Calculated properties

Ag2SnSeSTe (Cc)
functional: optB88-vdW
remark: doubtful: it includes the strain energy of another functional's geometry
formation enthalpy: -0.18 eV/atom

rhombohedral BiCu₂CsCl₆ (R-3), -3% uniaxial strain along [0001]
functional: PBEsol
remark: without LO-TO splitting
top zone-centre optical mode: 281 cm^-1

rhombohedral CoRuVSi₃ (R3m), +2% biaxial strain in the (0001) plane, other dimensions held
functional: HSE06
calculated VBM–CBM gap: 0.00 eV

orthorhombic Mo₄CaBaO₈ (Amm2), +3.6% uniaxial strain along [001], other dimensions held
functional: r2SCAN
electronic DOS in a window of about ±0.4 eV centered on the Fermi energy: 0.317 states/eV per atom

cubic MnFe₇ (Im-3m)
functional: HSE06
formation enthalpy: 0.05 eV/atom

tetragonal SrGeN₂ (I-42d)
functional: HSE06+BSE
n(589 nm) with excitonic effects: 2.496

orthorhombic Bi₂NbTa (Pmm2), -2% biaxial strain in the (010) plane
functional: HISS
E(ε) − E(0): 8.244 meV per atom
direction-averaged in-plane stress σip (positive for tension): -3.090 GPa

BaAg2PtSi (I4mm)
functional: PBEsol
product of resistivity and electron mean free path along the c direction: 14.84 10⁻¹⁶ Ω m²